Simulation summary

Task: estimate the GGA-PBEsol result for Cs2In2As2O (C2/m).
Answer: calculated band gap 0.98 eV

Task: estimate the r²SCAN result for a (100)-oriented surface of monoclinic GaPt2Zr2 (C2/c) (8.8 Å slab).
Answer: calculated band gap 0.00 eV